Simulation summary

crystal	space group	case	functional	remark	result
La3SiN3O2	Fmm2	F substituting for O (14-fold site), 1 in 8	r2SCAN meta-GGA	doubtful	net spin magnetisation per cell 0.386 Bohr magnetons; maximum atom-resolved spin moment 0.025 Bohr magnetons
monoclinic TiGaF5	C2/c	La-on-Ti substitution (La_Ti), sublattice concentration 1/4	GGA-PBEsol	doubtful	net spin magnetisation per cell 1 Bohr magnetons
tetragonal hafnium germanate	I41/amd	In-on-Ge substitution (In_Ge), sublattice concentration 1/8	WC	-	net spin magnetisation per cell 0.978 Bohr magnetons; maximum atom-resolved spin moment 0.109 Bohr magnetons
trigonal Ba3MnSn2O9	P-3m1	Pb-on-Sn substitution (Pb_Sn), sublattice concentration 1/4	SOGGA	-	net spin magnetisation per cell 6 Bohr magnetons; maximum atom-resolved spin moment 2.676 Bohr magnetons
orthorhombic MgTa2N4	Cmcm	C-on-N substitution (C_N) (next to 2 Mg and 2 Ta), sublattice concentration 1/24	r2SCAN+D3(BJ)-ATM	-	net spin magnetisation per cell 1 Bohr magnetons; maximum atom-resolved spin moment 0.455 Bohr magnetons
monoclinic NbTeBr3	P2/c	neutral interstitial Cu atom (Cu_i), 40-atom simulation cell	BEEF-vdW	doubtful: the moment doesn't fit the electron count, so bands are partly filled on this k-mesh	net spin magnetisation per cell 0.765 Bohr magnetons; maximum atom-resolved spin moment 0.421 Bohr magnetons
monoclinic CdGa2Se2Te2	C2	Bi-on-Te substitution (Bi_Te), sublattice concentration 1/10	GAM	-	net spin magnetisation per cell 0.998 Bohr magnetons; maximum atom-resolved spin moment 0.310 Bohr magnetons
monoclinic AsOF	P21/c	P-on-O substitution (P_O), with 12.5% phosphorus	r2SCAN+D3(BJ)	-	net spin magnetisation per cell 1 Bohr magnetons; maximum atom-resolved spin moment 0.485 Bohr magnetons